First-principles data

Task: estimate the DFT-PBE result for W2FeBe3 (P63/mmc).
Answer: net magnetic moment 0.00 μB/atom

Task: estimate the r2SCAN+rVV10 result for HBr2 (C2/m).
Answer: net magnetic moment 0.00 μB/atom